Calculated properties

Crystal & Space group & System & Method & Result \\
\hline
CuW$_3$O$_9$ & P4/mmm & - & r2SCAN, from the Fermi surface & mean plasma energy ħω_p 3.99 eV \\
HfTiTcB$_2$ & Pmc2$_1$ & - & r²SCAN & enthalpy of formation -0.87 eV/atom \\
Li$_2$Sr$_2$As$_2$Te & R-3m & gap: own, wavelength: 589, thickness: 500 & PBE with independent particles and PBE's gap, at 589 nm & real part of the complex refractive index at 589 nm 3.30; birefringence at 589 nm 0.012 \\
KAgSe & P4/nmm & - & r2SCAN+rVV10 & lowest optical phonon frequency ω$_{opt}$(Γ) 45 1/cm; phonon ω$_{max}$ 172 1/cm \\
CsAlH4 & Pnma & - & r2SCAN+rVV10 & calculated E$_g$ (direct) 5.43 eV \\
LiYW$_2$O$_8$ & P2/c & - & HSE & calculated E$_g$ (direct) 5.23 eV \\
Ca$_2$MgTe$_2$I$_2$ & R-3m & - & r2SCAN with spin-orbit coupling & Δ$_{SO}$ (r2SCAN+SOC) 0.352 eV; VB-edge spin splitting Δ$_v$ from r2SCAN 0.000 meV; Rashba parameter at the VBM (r2SCAN) 0.00 eV Å; conduction-band-edge spin splitting calculated with r²SCAN 0.000 meV; Rashba parameter at the conduction band minimum (r2SCAN) 0.00 eV Å \\
PbBr$_3$ & R-3 & - & r²SCAN & density 5.38 g/cm^3; energy relative to competing phases 112 meV/atom; atomisation energy per atom 2.39 eV/atom \\